Calculated properties

reaction Ni(CH2CHCH2)(Cp)* → Ni(Cp)* + CH2CHCH2* on Ni/Si-terminated NiSi(111) precovered with 5.2 Cl per nm², A = 1.16 nm²
functional: rev-vdW-DF2
remark: this method missed its lab check on clean surfaces' barriers; the layer rearranges into a higher form than its reference, and a lower one may exist; the search may have missed a lower arrangement of the layer
Ea from the adsorbed reactant: 0.91 eV
transition-state energy referenced to the vapor-phase reactant: 0.23 eV

HCOOH* dissociation to COOH* + H* on C6H6/Mo(110) with 1.7 C6H6 species/nm², A = 1.75 nm²
functional: rev-vdW-DF2
remark: this method missed its lab check on clean surfaces' barriers; the barrier may be too high, as the path starts above the reactants' lowest state
Ea from the adsorbed reactant: 0.34 eV
reverse Ea relative to isolated adsorbed products: 0.83 eV

reaction Ir(CH2CHCHCH2)(Cp)* → Ir(Cp)* + CH2CHCHCH2* on Ir(211) precovered with 5.5 H per nm², A = 1.82 nm²
functional: r²SCAN+rVV10//rev-vdW-DF2
remark: the same calculation in rev-vdW-DF2 missed its lab check on clean surfaces' barriers
Ea from the adsorbed reactant: 0.11 eV
transition-state energy referenced to the vapor-phase reactant: -3.75 eV
ΔEa,app (covered − clean), with gas-phase reference states: 1.20 eV

surface Al–N(CH3)2 bond scission, Al(N(CH3)2)3I* → Al(N(CH3)2)2I* + N(CH3)2*, on the Al-terminated (110) surface of D023 ZrAl3
functional: rev-vdW-DF2
remark: this method missed its lab check
Ea from the adsorbed reactant: 0.31 eV

reaction Rh(Me-amd)(CO)2* → Rh(Me-amd)(CO)* + CO* on Rh(111) precovered with 6.4 CH3 per nm², 1.57 nm² cell, Me-amd: N,N'-dimethylacetamidinate
functional: r²SCAN+rVV10//rev-vdW-DF2
remark: the same calculation in rev-vdW-DF2 missed its lab check on clean surfaces' barriers; the saddle has no imaginary mode on a rigid slab; the slab's lower magnetic state isn't used
Ea from the adsorbed reactant: 0.18 eV
ΔEa,app (covered − clean), with gas-phase reference states: 1.16 eV

the reaction AlH3(N(CH3)3)* → AlH2(N(CH3)3)* + H* on Al-terminated γ-TiAl(110) precovered with 3.7 N(CH3)2 per nm², 1.37 nm² cell
functional: r²SCAN+rVV10//rev-vdW-DF2
remark: the same calculation in rev-vdW-DF2 missed its lab check on clean surfaces' barriers; the layer rearranges into a higher form than its reference, and a lower one may exist; an adsorbed state may be short-lived; the slab's lower magnetic state isn't used
Ea from the adsorbed reactant: 0.05 eV

reaction Ru(hfac)2(CO)2* → Ru(hfac)(CO)2* + hfac* on Ru(0001) precovered with 0.6 hfac per nm², 1.59 nm² cell, hfac: hexafluoroacetylacetonate
functional: optB88-vdW//rev-vdW-DF2
remark: the same calculation in rev-vdW-DF2 missed its lab check on clean surfaces' barriers; an adsorbed state may be short-lived; DFT didn't follow the whole path
Ea from the adsorbed reactant: 1.16 eV

AlH(CH3)2* dissociation to Al(CH3)2* + H* over Al-precovered, Al-terminated RuAl(100) (14.9 adatoms/nm²), A = 1.07 nm²
functional: RPBE//rev-vdW-DF2
remark: the barrier may be too high, as the path starts above the reactants' lowest state; the layer is metastable
Ea from the adsorbed reactant: 0.56 eV
reverse Ea relative to isolated adsorbed products: 0.46 eV
transition-state energy referenced to the vapor-phase reactant: -0.38 eV
ΔEa,app (covered − clean), with gas-phase reference states: -0.09 eV

CH2C(CH)NCCHN* dissociation to CH2C(C)NCCHN* + H* on the CoSi2(110) surface exposing both Co and Si
functional: optB88-vdW//rev-vdW-DF2
remark: the same calculation in rev-vdW-DF2 missed its lab check
Ea from the adsorbed reactant: 1.55 eV

CH3C(CH2)NH* dissociation to CH2C(CH2)NH* + H* on the HfN(100) surface exposing both Hf and N
functional: rev-vdW-DF2
remark: this method missed its lab check
Ea from the adsorbed reactant: 1.21 eV

SiH3Cl(a) → SiH2Cl(a) + H(a) on Si-terminated Mo3Si(110) predosed to a coverage of 8.9 Cl atoms/nm², A = 1.35 nm²
functional: rev-vdW-DF2
remark: this method missed its lab check on clean surfaces' barriers; the saddle has no imaginary mode on a rigid slab; the layer rearranges into a higher form than its reference, and a lower one may exist; DFT didn't follow the whole path
Ea from the adsorbed reactant: 1.10 eV
reverse Ea relative to isolated adsorbed products: 0.42 eV
transition-state energy referenced to the vapor-phase reactant: 0.87 eV

the reaction CpH* → (Cp)* + H* on Al-terminated NiAl(100)
functional: optB88-vdW//rev-vdW-DF2
remark: the same calculation in rev-vdW-DF2 missed its lab check
Ea from the adsorbed reactant: 1.18 eV
transition-state energy referenced to the vapor-phase reactant: -1.59 eV

the reaction SiHCH3* → SiCH3* + H* on Si/Ti-terminated C54-TiSi2(131) (axes a < b < c)
functional: RPBE//rev-vdW-DF2
Ea from the adsorbed reactant: 0.33 eV

reaction Sc(N(CH3)2)3* → Sc(N(CH3)2)2* + N(CH3)2* on Al/Sc-terminated Al3Sc(111) precovered with 3.4 CH3CH(CH2)CH3 per nm², A = 2.03 nm²
functional: optB88-vdW//rev-vdW-DF2
remark: the same calculation in rev-vdW-DF2 missed its lab check on clean surfaces' barriers; the saddle has no imaginary mode on a rigid slab
Ea from the adsorbed reactant: 1.42 eV
transition-state energy referenced to the vapor-phase reactant: 0.34 eV

SiH2Cl2* dissociation to SiH2Cl* + Cl* over Si-precovered, Si-terminated TaSi2(10-12) (11.8 adatoms/nm²), A = 1.53 nm²
functional: RPBE//rev-vdW-DF2
remark: the reactant is unbound in this method, so this means little
Ea from the adsorbed reactant: 0.84 eV

the reaction Ni(CH2CHCH2)(Cp)* → Ni(CH2CHCH2)* + (Cp)* on Ni-terminated δ-Ni2Si(100) (axes b < a < c)
functional: r²SCAN+rVV10//rev-vdW-DF2
remark: the same calculation in rev-vdW-DF2 missed its lab check; an adsorbate's ring lies on the surface, and has nearly left its metal; the saddle has no imaginary mode on a rigid slab
Ea from the adsorbed reactant: 0.26 eV

the reaction SiH2I2* → SiH2I* + I* on Co/Si-terminated CoSi(100) precovered with 20.5 Co per nm², 1.17 nm² cell
functional: RPBE//rev-vdW-DF2
remark: an adsorbed state may be short-lived; it may split as it lands; further bonds break past the saddle
Ea from the adsorbed reactant: 0.19 eV

HCO* → CH* + O* on the Al-terminated Ni2Al3(10-11) surface
functional: RPBE//rev-vdW-DF2
Ea from the adsorbed reactant: 0.71 eV